1. Fe4Ni5Rh2 (P-1): r2SCAN + SOC orbital contribution to the Rh magnetic moment with spins oriented along [−0.53 1 −0.48] 0.052 μB, orbital contribution to the Rh magnetic moment with spins oriented along [1 0.53 0.08] 0.046 μB